NbRhSb [F-43m] by r2SCAN => energy of formation -0.44 eV/atom
BaCa2GeBr8 [P2/m] by r2SCAN+rVV10 shifted to the HSE06 gap => onset of direct absorption at 1 per μm 3.99 eV, calculated onset above band gap 0.01 eV, onset of direct absorption at 10 per μm 4.31 eV, direct absorption at 589 nm 0.00 per μm, efficiency of an ideal solar cell 0.5 μm thick by direct absorption 0.0 %